Calculated properties

[r2SCAN+rVV10] tetragonal ZnBa2 in I4/mmm, (103) slab, Ba termination above Zn: electron work function = 2.53 eV